Calculated properties

r²SCAN+rVV10 with HSE06 band edges run on MgSe2Zn (No. 115), zinc-on-selenium antisite defect (ZnSe) (remark: further charges may be stable) finished: zero phonon line (electron capture at charge +2) = 1.51 eV, relaxation energy (electron capture at charge +2) = 1.10 eV
r²SCAN run on Ti5Al2C3 (R-3m), dilute Ga solute (remark: it replaces Al) finished: heat of solution at saturation = 0.06 eV, change of volume = -1.0 Å³ per solute atom
HSE06 run on alpha-Al4C4Si, (10-10) facet, top layer Al3C2, then Al2Si2C4, from the bulk band edges finished: ionization potential = 4.87 eV
r²SCAN with HSE06 band edges run on AlGa3P4 (No. 121), phosphorus-on-aluminum antisite defect (PAl), at the defect's most favorable μ limit finished: formation energy with Fermi level at valence band top (charge +2) = -0.41 eV, formation energy with Fermi level at valence band top (charge +1) = 0.68 eV, formation energy with Fermi level at valence band top (charge 0) = 2.07 eV, formation energy with Fermi level at valence band top (charge -1) = 4.09 eV, formation energy with Fermi level at valence band top (charge -2) = 6.56 eV, formation energy with Fermi level at valence band top (charge -3) = 9.66 eV
r²SCAN with HSE06 band edges run on La2O6W (No. 31), interstitial oxygen (O_i), at the defect's most favorable μ limit (remark: further charges may be stable) finished: formation energy with Fermi level at valence band top (charge -2) = 5.77 eV
HSE06 run on F6K2Ti (No. 164), (01-11) facet, top layer 2 F, then F, from the bulk band edges finished: ionization potential = 10.56 eV
r²SCAN with HSE06 band edges run on orthorhombic AgGaS2, fluorine-for-sulfur substitution (FS), under growth conditions most conducive to the defect, on the 4a site at (0.1, 0.14, 0.61) finished: formation energy with Fermi level at valence band top (charge +1) = -0.10 eV, formation energy with Fermi level at valence band top (charge -1) = 3.63 eV
r²SCAN run on Ru4Sn6Y (No. 121), (101) facet, top layer half a layer of YSn, then Sn finished: work function = 4.17 eV
HSE06 run on O6ScY3 (No. 206), nitrogen-for-oxygen substitution (NO) (remark: further charges may be stable) finished: transition level above valence band (+3/+2) = 1.35 eV, transition level below conduction band (+3/+2) = 4.01 eV, transition level above valence band (+2/0) = 1.71 eV, transition level below conduction band (+2/0) = 3.66 eV, transition level above valence band (0/-1) = 2.37 eV, transition level below conduction band (0/-1) = 2.99 eV
r²SCAN with HSE06 band edges run on MgS4Sc2 thiospinel finished: p type limit above valence band = 0.39 eV, n type limit below conduction band = -0.20 eV
HSE06 run on SrMoxCr1−xO4 (x = 0.5) (No. 88), random mixed crystal finished: calculated band gap = 4.09 eV
r²SCAN+rVV10 run on Cd3MgSe4 (No. 215), neutral cadmium monovacancy (VCd), Cd-rich chemical potentials finished: change of net moment = 0.0 μB
r²SCAN run on GaNi2 (No. 194), (11-20) facet, top layer GaNi2, then GaNi2 finished: surface energy = 1.82 J/m²
r²SCAN+rVV10 run on PrSbTe (No. 129), neutral tellurium monovacancy (VTe), Te-rich chemical potentials finished: unrelaxed formation energy = 2.88 eV, change of net moment without 4f moments = 0.0 μB
r²SCAN+U run on Ca2Fe3O8 (No. 2), (010) facet, top layer O, then O and Fe finished: moment within spheres of topmost atoms (Fe) = 2.96 μB
r²SCAN+rVV10 run on BaAgAsS3 (C2/m), (001) surface, ending in Ba over AsS2 finished: outer atoms move out from slab middle (Ba) = -0.39 Å